First-principles data

A neutral Sc vacancy in ScNi4Cu in F-43m (24-atom cell) was studied in OFR2, where its density of states within about 0.4 eV of the Fermi energy equals 1.021 states/eV per atom.

A neutral Te-on-Se antisite (site 2 of 4) in TaMo3Se4Te4 in P1 (24-atom cell) was studied in HSE, where its density of states within about 0.4 eV of the Fermi energy equals 0.172 states/eV per atom.